{"formula": "AuPdCuZr", "sg": "Pmmm", "xc": "DFT-PBEsol", "enthalpy of formation [eV atom⁻¹]": -0.28}